DFT results

compound  case  method  remark  N 1s binding energy shift due to initial-state effects, relative to the line averaged over the interior of the amorphous Si<sub>3</sub>N<sub>4</sub> before the defect is introduced [eV]  core-hole screening part of the nitrogen 1s XPS peak shift from the mean position inside the defect-free amorphous Si<sub>3</sub>N<sub>4</sub> layer [eV]
Si3N4 on Si(111)  N atom (bonded to 3 Si at 1.76 to 1.77 Å; 3.4 Å from the defect's centre; 0.7 Å into the amorphous Si3N4 from the interface) at an N vacancy (charge 0; spin moment 1 μB; 1.2 Å into the amorphous Si3N4 from the interface) in a stack  PBEsol ΔSCF on HSE06 geometries  atoms' shifts narrowly missed their lab check; one small model of the interface  0.36  -0.78